Calculated properties

H interstitial in amorphous In-Ga-O (In:Ga = 2:1), averaged over samples by HISS + transition-state theory with r2SCAN prefactors (remark: a learned potential made the glass; the activation energy is too high, to judge by measurements) => log10 D (cm²/s) at 100 °C, q = +1 -20.0, log10 D (cm²/s) at 200 °C, q = +1 -15.9, log10 D (cm²/s) at 300 °C, q = +1 -13.3, log10 D (cm²/s) at 400 °C, q = +1 -11.5
alpha-quartz SiO2 (P3221), C on Si's site next to interstitial O, charge -1, spin 1/2, about C1 symmetry, nucleus: Si with 4 O at 1.58 to 1.63 Å, 3.59 Å from the atom with the most spin by r2SCAN on HSE06 geometries (remark: this charge is never the stable one; the isotropic part lacks core polarization) => Fermi-contact hyperfine coupling a for silicon-29 1.54 MHz, anisotropic HF interaction constant b for ²⁹Si (defined by A∥ = a + 2b) 0.34 MHz